With RPBE//rev-vdW-DF2, we obtain for SiH₂CH₃ on Si-terminated NiSi₂(111) with 5.2 preadsorbed CH₂CHCH₂ per nm² (in-plane cell area 1.15 nm²) (remark: the same calculation in rev-vdW-DF2 missed its lab check on clean surfaces; the surface itself rearranges; the layer has a lower arrangement that the search missed; the search may have missed a lower arrangement of the layer) a ΔEf (vs. CH₄(g), SiH₄(g), H₂(g)) of 1.46 eV and a shift in adsorption energy vs. the clean surface (positive if weaker) of 1.39 eV.